Formula & Space group & Theory & Result \\
\hline
orthorhombic Pb2Ga2Ba3 & Immm, no. 71 & r²SCAN & average Bader volume of Ba 32.6 Å^3; average Bader volume of Ga 29.1 Å^3; average Bader volume of Pb 48.5 Å^3 \\
monoclinic Y2OI3 & C2/m, no. 12 & r2SCAN+rVV10 & average Bader volume of Y 16.0 Å^3; average Bader volume of O 14.0 Å^3; average Bader volume of I 48.7 Å^3 \\